Calculated properties

crystal & symmetry & case & functional & surface energy [J/m²] \\
\hline
(100)-oriented Y$_4$RuGa$_{12}$ surface & Im$\bar{3}$m, No. 229 & - & r2SCAN & 1.2 \\
Sr2FeAl3O8 & P21 & (110) surface & r2SCAN & 1.4 \\